When Cs2TiF2Br2Cl2 (space group Fmmm) is calculated with DFT-PBEsol, the formation energy is -2.3 eV per atom.

We ran DFT-HSE06 on PbTiGe2O7 (space group C2) and found that its formation energy is -2.0 eV per atom.

Experiment gives YAs (NaCl structure, Fm-3m) a formation enthalpy of -77.4 kcal/mol, or -1.68 eV/atom. We ran RPA@r2SCAN on B2 yttrium arsenide and found that its formation energy is -1.2 eV per atom.

We ran SCAN on CsCoBr3 (space group Pm-3m) (remark: not the ground state; doubtful: it includes the strain energy of another functional's geometry) and found that its formation energy is -1.2 eV per atom.

When BaSrPb2S4 (space group P2/m) is calculated with PET-MAD-S 1.6 (machine-learned potential), the formation energy is -1.6 eV per atom.

When PbCdSnSe3 (space group Imm2) is calculated with DFT-PBEsol, the formation energy is -0.5 eV per atom.

We ran DFT-PBEsol on RuAsP (space group P2/m) and found that its formation energy is -0.5 eV per atom.

When TlCdSbBr6 (space group P312) is calculated with DFT-r2SCAN, the formation energy is -1.0 eV per atom.

When BaSrTi2O6 (space group R3m) is calculated with DFT-r2SCAN, the formation energy is -3.5 eV per atom.

We ran DFT-PBEsol on Sr2In2S5 (space group Ima2) and found that its formation energy is -1.3 eV per atom.

When BaAgGa2 (space group Cmcm) is calculated with PET-OMAD-S (machine-learned potential), the formation energy is -0.3 eV per atom.

When PtPdNi6Si4 (space group Pm) is calculated with DFT-PBEsol, the formation energy is -0.6 eV per atom.